Computed values

* La4 O12 Ti3 (space group R3̄, No. 148), shear strain of +5.4% between the [112̄0] and [11̄00] directions: DFT-PBEsol hole effective mass m_h* harmonically averaged over directions 1.175 m₀, E_strained − E_unstrained 10.06 meV/atom, stress in shear 4.960 GPa
* C₈H₃₂N₄O₁₆P₄ (space group I4̄, No. 82), P = 2 GPa: optB86b-vdW (remark: doubtful) hole effective mass m_h* harmonically averaged over directions 6.938 m₀
* AlN (space group F-43m), at 3 GPa: LAK (remark: doubtful) hole effective mass m_h* harmonically averaged over directions 0.718 m₀
* C₁₂H₉NOS₂ (space group P2₁/c, No. 14), P = 1 GPa: SCAN+rVV10 hole effective mass m_h* harmonically averaged over directions 1.613 m₀
* orthorhombic-I hafnium oxide, shear strain of +3% between the [001] and [010] directions: DFT-PBEsol hole effective mass m_h* harmonically averaged over directions 2.120 m₀, E_strained − E_unstrained 4.196 meV/atom, stress in shear 4.081 GPa
* Au1 P1 Sr2 (space group R3m, No. 160): DFT-r2SCAN (remark: doubtful) hole effective mass m_h* harmonically averaged over directions 1.656 m₀
* C₃H₈ClNO₄ (space group P2₁/c, No. 14), P = 1 GPa: PBEsol+D3(BJ) (remark: doubtful) hole effective mass m_h* harmonically averaged over directions 5.629 m₀
* Cu6 O7 Si2 (space group P2/c, No. 13): DFT-r2SCAN hole effective mass m_h* harmonically averaged over directions 2.830 m₀
* C8H12N4 (space group P-1), +1.2% uniaxial strain along [001]: r2SCAN+D3(BJ) (remark: doubtful) hole effective mass m_h* harmonically averaged over directions 7.906 m₀
* Hg1 S4 Sn1 Zn2 (space group I4̄2m, No. 121), under biaxial strain of -3% in the (001) plane: TASK hole effective mass m_h* harmonically averaged over directions 1.826 m₀
* Ba2 Ir1 Nb1 O6 (space group Fm3̄m, No. 225): HLE17 (remark: doubtful) hole effective mass m_h* harmonically averaged over directions 2.113 m₀
* PbMn2Cl6 (space group P-31m), -2% uniaxial strain along [0001]: DFT-r2SCAN (remark: doubtful) hole effective mass m_h* harmonically averaged over directions 1.371 m₀
* Pb3CdS2Se2 (space group R3m), -1.5% biaxial strain in the (11-20) plane: DFT-r2SCAN hole effective mass m_h* harmonically averaged over directions 0.300 m₀, E_strained − E_unstrained 3.364 meV/atom, mean biaxial stress (tension positive) -1.337 GPa
* H5 Ir1 Sr2 (space group I4mm, No. 107): DFT-r2SCAN hole effective mass m_h* harmonically averaged over directions 1.122 m₀, Hill-averaged shear modulus G_H 30.57 GPa, Hill-averaged Young's modulus 75.35 GPa, elastic modulus C11 80.81 GPa, elastic modulus C12 33.54 GPa
* Bi2 O6 Pb1 Sr1 (space group R3, No. 146): SCAN hole effective mass m_h* harmonically averaged over directions 5.493 m₀, median of the energy distribution of optical transitions 5.535 eV
* Ge1 Li2 Se4 Sn1 (space group Cm, No. 8): DFT-HSE06 (remark: doubtful) hole effective mass m_h* harmonically averaged over directions 0.415 m₀